Calculated properties

1. zinc-blende carborundum, (110) surface, H-terminated 6.2 Å slab: hybrid DFT (HSE06) electron affinity 2.38 eV
2. trigonal InGaAsP (space group P3m1), (11-20) surface, film thickness 6.2 Å: PBE0@PBE computed band gap 2.32 eV